Simulation summary

BaCa2LaAg4 (space group R-3m, #166), Ca_La^{×}, simulation box of 32 atoms by DFT-r2SCAN -> average outward relaxation of the first-neighbor shell around the defect -0.003 Å, largest host-atom relaxation distance 0.035 Å
In2Cu2Sn (space group C2/c) by PET-MAD-S 1.6 (machine-learned potential) -> VRH shear modulus G 22.17 GPa, Hill-averaged Young's modulus 60.32 GPa, VRH Poisson's ratio 0.361, aggregate compressional wave velocity V_P 3.593 km s⁻¹, transverse elastic wave velocity in the polycrystal 1.677 km s⁻¹, elastic Debye temperature θ_D 207.0 K
BaSrRu2O6 (space group I-42m), Sb substituting for Ru, 1 in 6 by DFT-PBEsol (remark: doubtful) -> substitution energy E_sub -1.03 eV
Hf2Ir (space group I4/mmm, #139) by PET-OMAD-S (machine-learned potential) -> average volume per atom 18.2 Å³/atom
VSnS4 (space group Imma, #74), (1 1 0) face, 9.8 Å thick film by HSEsol (remark: doubtful) -> work function 5.90 eV
Hf3TiSe5Te3 (space group P3m1, #156), Sb_Se (site 5 of 5), 20% Sb doping by HSE06+D3(BJ) -> density of states within about 0.4 eV of the Fermi energy 0.227 states/eV per atom
Ba3Ti2InO9 (space group P-3m1, #164), Vac_Ti^{×}, simulation box of 30 atoms by DFT-PBEsol -> density of states within about 0.4 eV of the Fermi energy 0.437 states/eV per atom, spin polarization around the Fermi energy -44.52 %, total spin moment m_s of the cell 5.982 μ_B, maximum local spin moment 0.893 μ_B
Ta9VMo6 (space group Cm, #8), distant pair by DFT-r2SCAN -> minimum V–V separation 5.253 Å
Y3Fe2Ge7 (space group P2/m, #10), Sb_Ge (site 4 of 4), site fraction 1/14 by r2SCAN+rVV10 (remark: doubtful: the average over energy may be far from the value at the Fermi level itself, and can even change the other way) -> density of states within about 0.4 eV of the Fermi energy 0.537 states/eV per atom
Ag2PdSn (space group P-6m2, #187) by DFT-PBEsol -> elastic tensor component C13 78.59 GPa, elastic tensor component C33 140.4 GPa, elastic tensor component C44 2.79 GPa, VRH Poisson's ratio 0.452
LaSc2Al3, thin film exposing the (110) face, approximately 12 Å thick, indexed in the ordered unit cell, with Zn on the outermost Al sites by DFT-PBEsol -> density of states within about 0.2 eV of the Fermi energy 0.788 states/eV per atom
LaPt (space group Fm-3m, #225) by sX-LDA -> computed E_gap 0.00 eV [experiment: LaPt (Cmcm): band gap = 0 eV (a metal, no gap)]
MoSTe, Sb_Mo (8-fold site) in a sheet, site fraction 1/12 by r2SCAN+rVV10 -> substitution energy E_sub 4.67 eV
Pt4AgCu5 (space group P4/mmm, #123) by PET-MAD-S 1.6 (machine-learned potential) (remark: without LO-TO splitting) -> highest Γ-point phonon frequency 225 1/cm
Ni4Ag3In3 (space group P-3m1, #164), Ga_In (11-fold site), site fraction 1/9 by DFT-PBEsol -> substitution energy E_sub -0.05 eV
Co3Ni (space group P63/mmc) by MS0 -> density of states within about 0.4 eV of the Fermi energy 0.693 states/eV per atom, spin polarization around the Fermi energy -53.54 %, maximum local spin moment 1.836 μ_B
Mo2Ru5 (space group R-3m), (11-20) surface, 6.7 Å film by DFT (LDA) -> work function 4.31 eV
C15 LaPt2, Ni_Pt, site fraction 1/16 by DFT-PBEsol -> substitution energy E_sub 0.94 eV
NbW2Ge2Si4 (space group I4mm, #107), (1 1 0) face, 9.2 Å thick film by optB86b-vdW -> density of states within about 0.2 eV of the Fermi energy 0.610 states/eV per atom
Ge3ZnO4 (space group Pm) by r2SCAN+rVV10 -> electron effective mass m* 0.44 m0
SrAcO2I (space group I4mm, #107), S_I, site fraction 1/5 by DFT-r2SCAN -> length of lattice vector a 4.298 Å, c 13.75 Å, average distance from the impurity site to the 22 nearest atoms 4.071 Å, volumetric strain based on volume per atom -1.627 %
BaCu2P2 (space group Cmme, #67), Te_P (4-fold site), site fraction 1/12 by DFT-r2SCAN -> substitution energy E_sub 0.35 eV
V2RhPt3 (space group Pmm2, #25) by r2SCAN+SOC -> average volume per atom 14.2 Å³/atom
NiSi2, thin film exposing the (311) face, approximately 15 Å thick, with Al on the outermost Si sites by DFT-r2SCAN -> work function 4.79 eV
VCoGe (space group Pnma), (100) surface, 14.9 Å film by DFT-r2SCAN -> work function 4.00 eV
Pb3Sn2S3Se2 (space group I4mm, #107), (1 1 0) face, 8.9 Å thick film by DFT-HSE06 -> ionisation energy 4.47 eV
Zr6Zn5In (space group Immm), (001) surface, 19.6 Å film by HSEsol -> work function 4.05 eV
fluorite-type PtSn2, (1 1 0) face, 11.4 Å thick film by DFT (LDA) -> work function 4.71 eV
Y8As4PSe3 (space group R-3m, #166), Vac_As^{×} (site 2 of 2), 32-atom supercell, elemental reference states by PET-MAD-S 1.6 (machine-learned potential) -> formation energy 3.90 eV
MoTe2 (space group P63mc, #186), 2D slab, 3-layer stack by DFT (LDA) (remark: doubtful) -> ionisation energy 4.98 eV [experiment: MoTe2 (P63/mmc): ionisation energy = 4.9 eV ((0001) face, photoemission)]
Cs2BeO2 (space group C2/m, #12), H_i^{×}, 30-atom supercell, elemental reference states by MACE-MPA-0+D3(BJ) (machine-learned potential) -> formation energy -0.22 eV
In6GaSn2 (space group C2/m, #12), (1 0 0) face, 12.4 Å thick film by mBEEF -> computed E_gap 0.00 eV